First-principles data

the gas-phase oxygen transfer Rh(MeCp) + N2O → RhO(MeCp) + N2 was studied in transition-state theory with Eckart tunneling on ωB97M-V//ωB97X-D3(BJ) (remark: this method missed its lab check on rates; needs a change of spin, so may be far slower; overstated, as the saddle lies below the reactants; a far lower saddle may exist), where its log10 of the reaction probability per collision (100 °C, triplet path, high-pressure limit) equals -0.1, its log10 of the reaction probability per collision (200 °C, triplet path, high-pressure limit) equals -0.6, its log10 of the reaction probability per collision (300 °C, triplet path, high-pressure limit) equals -1.2 and its log10 of the reaction probability per collision (400 °C, triplet path, high-pressure limit) equals -1.7.